First-principles data

With r2SCAN+rVV10, we obtain for Ba4 Cl1 I1 N2 (space group R-3m, #166) an energy separation ΔE to the next valence band of 0.01 eV.
With DFT-r2SCAN, we obtain for Al2 In9 Sr3 (space group Immm, #71) a volume-normalized absorption cross section of a small nanosphere in water (400–700 nm) of 12 μm²/μm³ and a volume-normalized absorption cross section of a small nanosphere in water (700–1350 nm) of 4.2 μm²/μm³.